LDA predicts that the (010) surface of In2GaSb3 (Imm2) (6.8 Å film) (remark: doubtful: it includes the strain energy of another functional's geometry) has a surface energy of 0.6 J/m2. r2SCAN+rVV10 gives a neutral vacancy on the Sb sublattice (V_Sb) (site 2 of 6) in indium aluminum antimonide In5AlSb6 (P3m1, #156) (36-atom cell, chemical potentials of the pure elements) (remark: doubtful) a defect formation energy of 2.5 eV. HSE gives barium nickelate (P6_3mc, #186) a computed band gap of 3.2 eV. GGA-PBEsol predicts that intermetallic FeCu2Pt2Pd4 (Imm2, #44) has a net moment of 0.5 μB/atom. HLE16 predicts that an isolated sheet of MgGeF4 (P1, #1) (1-layer-thick film) has an ionization energy of 8.6 eV. sX-LDA gives the (100) surface of CsAlTe2 (C2/c) (11.1 Å film) a computed smallest direct gap of 2.192 eV. HISS predicts that Y8P3Te4Se (R-3m) has a density of states within about 0.4 eV of the Fermi level of 0.304 states/eV per atom. HSE03 predicts that the (10-10) surface of MgScPt (P-62m) (12.3 Å film) has a work function of 3.4 eV. DD-RSH-CAM gives LaAgGeTe3 (P2_1/m, #11) a computed widest gap near the Fermi level of 1.407 eV and a computed gap between filled and empty levels of 1.407 eV. DD-RSH-CAM gives substitutional As on the O site (As_O) (5-fold site) in orthorhombic perovskite calcium titanium oxide (1 out of 24) (remark: doubtful) a computed widest gap near the Fermi level of 1.841 eV. When undoped CaTiO3 (orthorhombic, Pnma) is measured, the band gap is 3.6 eV. HISS predicts that the zirconium tin carbide Zr5Sn3C (P6_3/mcm, #193) has a density of states within about 0.4 eV of the Fermi level of 0.433 states/eV per atom. r2SCAN+D3(BJ)-ATM gives a neutral Y-on-Hf antisite defect (Y_Hf) in magnesium yttrium hafnium oxide MgY2HfO6 (R3, #146) (cell size N_atoms = 40) a net spin moment of the cell of 1 μB and a largest spin moment on one atom of 0.133 μB. HSE predicts that the (110) surface of Cs2NaFeCl6 double perovskite (Fm-3m) (7.3 Å film) has a mean distance to the nearest neighbour of 2.653 Å, a distance between the film's outermost nuclei of 6.833 Å and a shortest distance between two atoms of 2.263 Å. r²SCAN predicts that a Zr4SiC2P(11-20) slab (P-6m2, #187) (d_slab = 5.0 Å) has a surface energy of 2.1 J/m2. GGA-PBEsol predicts that a neutral As-on-Ga antisite (next to 1 As and 3 Sb) in In3Ga3AsSb5 (Cm) (36-atom cell, from the pure elements) has a defect formation energy of 1.4 eV. r²SCAN gives the (110) surface of MgNi2Ga (P4/mmm) (4.1 Å film) a surface energy of 1.3 J/m2. HISS predicts that In3Al3N4P2 (P1, #1) has a computed widest gap near the Fermi level of 0.711 eV and a computed gap between filled and empty levels of 0.711 eV. r²SCAN gives substitutional Sr on the Ca site (Sr_Ca) in intermetallic CaPd3Au2 (P6/mmm, #191) (1 out of 6) a substitution energy of -0.2 eV. BLYP gives a neutral vacancy on the S sublattice (V_S) (site 4 of 5) in a sheet of ordered W0.6Mo0.4S2 (30-atom cell, chemical potentials of the pure elements) (remark: doubtful: it includes the strain energy of another functional's geometry) a defect formation energy of 2.2 eV. LDA gives an intermetallic AgCu3(110) slab (P4/mmm, #123) (d_slab = 9.5 Å) a density of states within about 0.2 eV of the Fermi level of 0.243 states/eV per atom. LDA gives an isolated sheet of Sb6SSe3Te5 (Cm, #8) (1-layer-thick film) (remark: doubtful) an ionization energy of 5.3 eV. r²SCAN gives a Zr4VCN4(110) slab (I4mm, #107) (d_slab = 9.0 Å) a surface energy of 1.5 J/m2. r²SCAN predicts that a neutral Te vacancy (4-fold site) in Cu2ZrSTe2 (P-1) (24-atom cell, from the pure elements) has a defect formation energy of 3.4 eV. r²SCAN gives the (101) surface of VIr2 (I41/amd) (3.7 Å film) a density of states within about 0.2 eV of the Fermi level of 0.742 states/eV per atom, a spin polarisation near the Fermi level of 5.88 % and a largest spin moment on one atom of 0.283 μB. PET-MAD-S 1.6 (machine-learned potential) gives Ta2WGe3Si3 (C2, #5) a lowest optical phonon at the zone centre (negative if imaginary) of 125.9 cm⁻¹. BEEF-vdW predicts that substitutional I on the Te site (I_Te) in Cu2HgGeSe2Te2 (C2, #5) (1 out of 8) has a density of states within about 0.4 eV of the Fermi level of 0.159 states/eV per atom. GAM predicts that HMnNiO3 (Cmc2_1, #36) has a computed widest gap near the Fermi level of 0.782 eV and a computed gap between filled and empty levels of 0.782 eV. HSE predicts that an intermetallic Mg4ZnGa(110) slab (P4/mmm, #123) (d_slab = 4.6 Å) has a work function of 3.5 eV. HSE06+D3(BJ) predicts that substitutional S on the F site (S_F) (next to 1 As) in CuAsF5 (C2/c, #15) (1 out of 20) (remark: not the ground state; doubtful) has a computed widest gap near the Fermi level of 2.213 eV, a computed gap between filled and empty levels of 2.213 eV, a net spin moment of the cell of 3 μB and a largest spin moment on one atom of 0.831 μB. HSE gives the sodium bismuth zirconium sulfide Na3Bi3ZrS8 (R-3m, #166) a hole mass (harmonic mean over directions) of 0.494 m_e. GGA-PBEsol gives the (101) surface of Au2Sn (I4/mmm) (17.0 Å film) a computed band gap of 0.0 eV. r2SCAN+D3(BJ) predicts that a neutral vacancy on the K sublattice (V_K) in K2RuO2F4 (C2/m, #12) (36-atom cell, chemical potentials of the pure elements) has a defect formation energy of 5.7 eV.